Simulation summary

## MgTiRh (P4/nmm)
DFT (r2SCAN) results
ΔE_f: -0.60 eV per atom